1. silver(100)/scandium trialuminide (100) interface, fit 2: r2SCAN+rVV10 work of separation (WoS) 2.85 J m-2, shortest interatomic distance across the interface 2.71 Å, contact potential difference V_CPD -0.0759 eV
2. Hg2OZr6 (111) (space group Fm-3m, #225): r²SCAN surface formation energy 1.4 J m-2
3. Pd(001) on CuAlO2(01−12) (delafossite structure): r2SCAN+rVV10 with HSE06 band edges φBn 2.05 eV
4. yttrium oxide (110)–nickel(001) interface: r2SCAN+rVV10 interfacial separation 1.92 Å
5. yttrium scandate (001)/zinc selenide (110) interface: r2SCAN+rVV10 work of separation (WoS) 1.30 J m-2, shortest interatomic distance across the interface 1.95 Å, interface dipole potential step ΔV -0.794 eV
6. Mg2S2SeZn (space group Cmc2_1, #36): HSE HSE06 minimum same-k energy spacing from the lowest conduction band to the next near the conduction band minimum (up to 5 eV) 1.10 eV
7. molybdenum trioxide (100)/vanadium pentoxide (001) interface: r2SCAN+rVV10 work of separation (WoS) 0.178 J m-2, shortest interatomic distance across the interface 2.59 Å, interface dipole potential step ΔV 0.0642 eV
8. Ga4NTi8 (space group Pmmm, #47): r²SCAN crystal density 5.64 g cm⁻³, E_hull (compound itself excluded from the hull) 103 meV per atom, cohesive energy per atom 4.79 eV per atom, total density of states (TDOS) at EF 0.59 per eV per atom